Calculated properties

α-cristobalite SiO2(101) with 4.9 OCH3 per nm², Cl atom (bonded to Hf; one of 4 alike) of intact adsorbed HfCl4, coverage 0.61 per nm²; r2SCAN ΔSCF on r2SCAN+rVV10 geometries (remark: not checked against measurements); core-level Cl 2p3/2 binding-energy shift (relative to Cl bonded to Hf in gaseous HfCl4) -3.10 eV; initial-state part of the Cl 2p3/2 shift (relative to Cl bonded to Hf in gaseous HfCl4) -2.20 eV; final-state (screening) part of the Cl 2p3/2 shift (relative to Cl bonded to Hf in gaseous HfCl4) -0.90 eV
tetragonal MoSi2(110)/β-Si3N4(0001) coincidence interface with B substituting for Si, on the most loosely packed Si site, 0.53 nm²/solute, 3:1 matched surface cells, rotated 29.9°, Si3N4 strained by 3.1%/2.8%; r²SCAN (remark: not checked against measurements; an idealized interface, with no sites tried inside the Si3N4); segregation energy from a substitutional site in bulk MoSi2 (negative if bound) -0.23 eV